First-principles data

Te3MoO12 (Pmmm) by r2SCAN meta-GGA -> density of electronic states g(E) within roughly 0.4 eV on either side of the Fermi level 0.212 states/eV per atom
rhombohedral Re2S3Se (R3m) by DFT-LDA -> density of electronic states g(E) within roughly 0.4 eV on either side of the Fermi level 0.843 states/eV per atom
tetragonal Pt6CuSb (P4/mmm), P4/mmm atomic arrangement with 33% mixed pairs by DFT-LDA -> density of electronic states g(E) within roughly 0.4 eV on either side of the Fermi level 0.754 states/eV per atom
orthorhombic FeMo4CoAl6 (Amm2) by r2SCAN meta-GGA -> density of electronic states g(E) within roughly 0.4 eV on either side of the Fermi level 0.760 states/eV per atom